First-principles data

When Pt₄NiY [P6̄m2, No. 187] is calculated with DFT-r2SCAN, the computed bandgap energy is 0.00 eV.
We ran r²SCAN+rVV10, for the best-conducting or the mean polarisation on ZnHf₃N [Cmcm, No. 63] and found that its lowest plasmon resonance energy (max-conductivity or avg. polarization) is 16.96 eV.
We ran r²SCAN+D4 on Mo₂AsTeSe₃ [P3̄m1, No. 164] and found that its minimum eigenvalue of the hole effective-mass tensor is 0.47 mₑ, its splitting between the top two valence bands at the VBM is 0.00 eV and its avg. intralayer hole eff. mass is 0.47 mₑ.
We ran DFT-HSE06 on SnRe₃As₆ [Cmce, No. 64] and found that its computed bandgap energy is 1.27 eV.